Crystal & Symmetry & Case & Functional & Remark & Result \\
\hline
a single Ni adatom on Ta(110) under 1.5% of biaxial compression & - & - & transition-state theory on PBEsol with r2SCAN+rVV10's prefactor & not checked against measurements & rate per path of hopping in the easiest direction (25 °C) 13000 s⁻¹; rate per path of hopping in the easiest direction (100 °C) 580000 s⁻¹; rate per path of hopping in the easiest direction (250 °C) 4.2e+07 s⁻¹; rate per path of hopping in the easiest direction (400 °C) 4.5e+08 s⁻¹ \\
MoBr₄ on Si-terminated Mo₅Si₃(110) & - & - & rev-vdW-DF2 & some starts fell apart, so it may be short-lived & zero-point energy change on adsorption 0.02 eV; net Bader charge on the adsorbate -0.89 e; work function change on adsorption (one adsorbate per 1.01 nm²) 0.51 eV; highest harmonic wavenumber of the adsorbate 251 cm-1 \\
the reaction HBr* → Br* + H* on Si-terminated tetragonal WSi2(112) precovered with 6.4 Br per nm² & - & 1.24 nm² cell & rev-vdW-DF2 & the layer has a lower arrangement that the search missed; the surface itself rearranges & Br-H distance in the transition state (breaking bond) 1.70 Å; magnitude of the transition state's imaginary frequency (rigid slab) 642 cm-1; net Bader charge on the adsorbate in the transition state -0.30 e; zero-point correction to the forward barrier -0.10 eV \\
amorphous InGaO_x (In/Ga = 1/5) & - & Ga atom (bonded to 4 O; 3.22 Å from the defect) at an O vacancy (charge 0; the missing O was bonded to 1 In and 2 Ga; nearest metals Ga at 1.5 Å, In at 1.8 Å, Ga at 2.3 Å, Ga at 3.2 Å and Ga at 3.4 Å) & r2SCAN & not checked against measurements; a learned potential made the glass; with the core hole its sign may differ & initial-state Ga 1s binding-energy shift (relative to its element's mean in the defect-free film) 0.15 eV; initial-state Ga 1s binding-energy shift (relative to the same atom without the defect) 0.01 eV \\
zinc-blende ZnSe & - & Zn vacancy, net spin 1 μB at charge -1 and 0 μB at charge -2 & r2SCAN & from an extrapolated curve; such barriers missed their lab check, and real ones can be far lower & classical capture barrier from the configuration-coordinate curves (electron capture at charge -1) 1.61 eV; classical capture barrier from the configuration-coordinate curves (hole capture at charge -2) 0.41 eV \\
a free-standing (101) film of 6 cation layers cut from tetragonal (P42/nmc) ZrO2 & - & indexed on a 3.6 × 3.6 × 5.2 Å cell, bare, doped with 1 Be for Zr and 1 O vacancy per 45 Å² cell, dopants in the middle layers & r2SCAN+rVV10 & not checked against measurements; the doped film is only metastable & mean change on doping in the bond vectors of cation layer 1 (counted from the surface, mean of both faces) 0.17 Å; mean change on doping in the bond vectors of cation layer 2 (counted from the surface, mean of both faces) 0.19 Å; mean change on doping in the bond vectors of cation layer 3 (counted from the surface, mean of both faces) 0.37 Å \\
wurtzite Al0.75Sc0.25N with Ti on 8.33% of the cation sites and C on 8.33% of the anion sites & - & stress-free, one quasi-random Al32Sc12Ti4C4N44 cell, uniform polarization reversal through the layered hexagonal structure & r2SCAN+rVV10 & not checked against measurements & switching barrier 92.1 meV per formula unit; energy of the reversed state relative to the start, with the dopants left in place 29.7 meV per formula unit; spontaneous polarization (half the charge switched along c) 109.1 μC/cm² \\
porous organosilicate glass (SiCOH) with two methyl groups to three Si (modelled as Si27C18O45H54) & - & reaction Si-O + H2S → Si-SH + H-O of one molecule with one Si-O bond, mean over 3 typical bonds & PBE0-D3(BJ) on r2SCAN+rVV10 geometries & barely checked against measurements; the glass is a bond-switching model; probably about 0.2 eV too low, to judge by coupled cluster on molecules & transition-state energy (relative to the free gas and the empty glass) 1.83 eV; activation barrier (from the molecule's lowest state beside the bond) 2.21 eV \\
hexagonal VSi₂ (vanadium disilicide) & P6₂22 & S trapped at a vacancy of Si, S next to 5 V and 7 Si & PBEsol on rescaled r2SCAN geometries & not checked against measurements & binding energy of interstitial S to the vacancy (positive if they attract, without zero-point energy) 6.92 eV; binding energy of interstitial S to the vacancy (positive if they attract, with zero-point energy from r2SCAN) 6.93 eV \\
F/Si(100) at a coverage of 13.5 atoms/nm² (starting from the clean p(2×2) buckled-dimer surface) & - & one impact of a neutral 15 eV Ar atom, incident along the normal, aimed at a point 0.1 Å from the highest Si atom, on a line that passes 1.30 Å from F 0.8 Å above the top and 1.50 Å from F 0.6 Å above the top, slab at 0 K, depths below the host's highest atom, negative above it & r2SCAN molecular dynamics & one trajectory, not a mean & distance from the projectile to its nearest atom (at 1.3 fs) 3.25 Å; distance from the projectile to its nearest atom (at 8.9 fs) 2.67 Å; distance from the projectile to its nearest atom (at 16.6 fs) 2.17 Å; distance from the projectile to its nearest atom (at 26.3 fs) 1.84 Å; distance from the projectile to its nearest atom (at 30.1 fs) 1.72 Å; distance from the projectile to its nearest atom (at 52.3 fs) 2.46 Å \\
transition state in the aqueous oxidation of the Si-Si bond of Si(SiH3)(OH)2-SiH3 (a cluster model of silicon) by ClO⁻ & - & 3 further explicit waters, etchant at 1 mol/L, one-step oxidation; at this point: 2 Si-O bonds form, Si-Si breaks and O-Cl breaks & B3LYP-D4/C-PCM & - & Si-Si distance (bond to the leaving group) 2.350 Å; magnitude of the imaginary frequency 87 cm-1; Si-O distance (forming bond) 2.413 Å; angle between the forming bond and the bond to the leaving group 73 degrees \\
diffusion of the N self-interstitial along the Σ11 (113)[1-10] symmetric tilt grain boundary in rock-salt TiN & - & - & r2SCAN & not checked against measurements & migration barrier (along [1-10]) 0.88 eV; migration barrier (along [33-2]) 2.34 eV; migration barrier in the easiest direction minus the bulk's 0.24 eV; migration barrier in the easiest direction minus the bulk's, plus the segregation energy -5.07 eV \\
reactant complex of the gas-phase abstraction Ti(N(CH3)2)2Cl2 + CH3 → Ti(CH3NCH2)(N(CH3)2)Cl2 + CH4 & - & doublet & ωB97M-V//ωB97X-D3(BJ) & not checked against measurements & enthalpy at 298 K relative to the separated reactants -5.2 kJ/mol \\
monolayer BN on a polar monolayer of α-In2Se3-type In2Te3 & - & √3×√3 on 1×1 cells, rotated by 30°, the polar layer strained to fit, the polar layer's dipole away from BN, which lies on its sixfold side & rev-vdW-DF2 & not checked against measurements; sensitive to the choice of valence shells & interlayer binding energy 14.18 meV/Å²; interlayer spacing between the facing atomic planes 3.560 Å \\
the reaction SiI2CH3* → SiICH3* + I* on Si/Ti-terminated C54-TiSi2(131) (axes a < b < c) & - & - & harmonic transition-state theory on optB88-vdW//rev-vdW-DF2 & the same calculation in rev-vdW-DF2 missed its lab check on barriers & log10 of the forward rate constant in s⁻¹ (200 °C) 12.6; log10 of the forward rate constant in s⁻¹ (300 °C) 12.6; log10 of the forward rate constant in s⁻¹ (400 °C) 12.6; log10 of the backward rate constant in s⁻¹ (300 °C, per site at unit coverages) 9.9 \\
the reaction CH3N(CH2)CH2* → CH3N(CH)CH2* + H* on Ni2Al3(10-11) & - & - & non-spin-polarized r2SCAN+rVV10//rev-vdW-DF2 in VASP & the same calculation in rev-vdW-DF2 missed its lab check; these minima needn't be the lowest & forward barrier from the local minimum just before the transition state 0.372 eV; reverse barrier from the local minimum just after the transition state 0.202 eV \\
reaction Si3H8* → SiH3SiH2* + SiH3* on Si-terminated CoSi2(111) precovered with 2.7 Me-amd per nm² & - & 1.49 nm² cell, Me-amd: N,N'-dimethylacetamidinate & r2SCAN+rVV10//rev-vdW-DF2 & the same calculation in rev-vdW-DF2 missed its lab check on clean surfaces' barriers; the layer has a lower arrangement that the search missed; the barrier may be too high, as the path starts above the reactants' lowest state; the layer rearranges into a higher form than its reference, and a lower one may exist; the clean surface's cell may differ in width & energy of the transition state less that on the clean surface, both relative to the gas 0.42 eV \\
monoclinic zirconia & - & pair made of Sr replacing Zr and N replacing O, charge +3, at a 3-fold site of O, C1 symmetry & r2SCAN & - & mean distance from N to 2 O neighbours (for the defect's N) 1.269 Å; net spin moment 0 μB \\
CH3NC(CH3)NCH2 adsorbed on Al-terminated NiAl(100) & - & - & optB88-vdW//rev-vdW-DF2 & the same calculation in rev-vdW-DF2 missed its lab check on binding energies & harmonic free energy of adsorption at 10 Pa (200 °C) -2.79 eV; harmonic free energy of adsorption at 10 Pa (300 °C) -2.47 eV; harmonic free energy of adsorption at 10 Pa (400 °C) -2.16 eV \\
rutile germanium dioxide & P4₂/mnm & Zn replacing Ge, charge +1, spin 3/2, about C2h symmetry, nucleus: O with 2 Ge at 1.93 to 1.95 Å and 1 Zn at 2.06 Å, with the most spin, mean of 2 alike & DD-PBE0 on HSE06 geometries & - & isotropic ¹⁷O hyperfine coupling a -17.0 MHz; axial ¹⁷O hyperfine coupling b (A∥ = a + 2b) -41.7 MHz; quadrupole coupling eQVzz/h of ¹⁷O -12.0 MHz; net spin on the atom (in its Voronoi cell) 0.821 electrons \\
intermediate of the gas-phase ligand swap TaI₅ + Al(N(CH₃)₂)3 → Ta(N(CH₃)₂)I4 + Al(N(CH₃)₂)2I & - & singlet, with both the old and the new bonds & PBE0-D3(BJ)//ωB97X-D3(BJ) & not checked against measurements & enthalpy at 298 K relative to the separated reactants -119.8 kJ/mol \\
amorphous phase of In-Ga-Zn-O with 5:1:6 cation stoichiometry & - & O atom (neighbours In at 2.09 Å (which has 5 O), Zn at 2.09 Å (5 O), In at 2.15 Å (6 O), In at 2.20 Å (6 O)), defect-free, quenched sample 7, 1 eV broadening, energy scale calibrated to ZnO's measured peak & r2SCAN with a full core hole & such values missed their lab check; a learned potential made the glass & onset of the O K-edge absorption (where the cross-section reaches 0.25 Mb) 531.25 eV; centroid of the O K-edge absorption (over 528 to 548 eV) 538.53 eV; peak energy of the O K-edge absorption (1st of 3 peaks) 532.4 eV; peak energy of the O K-edge absorption (2nd of 3 peaks) 534.9 eV; peak energy of the O K-edge absorption (3rd of 3 peaks) 537.7 eV \\
acid dissociation [Co(C₃H₂O₄)(H₂O)₄]⁺ ⇌ [Co(C₃H₂O₄)(OH)(H₂O)₃] + H⁺ in water & - & ligand, in any protonation state: malonate & r2SCAN-D4/SMD//B3LYP-D4 with 12 explicit outer waters & the same calculation in ωB97M-V/SMD missed its lab check; the method's mean absolute error on like measurements is 2.6 log units; a structure keeps a stray imaginary mode & pKa at 25 °C 4.4 \\
Zn2SnO4 & P4122 & Be on Zn's site, on the 4a site with 6 O neighbours at a mean 2.13 Å & r2SCAN & - & unpaired electrons (charge +1) 1; unpaired electrons (charge 0) 0.0 \\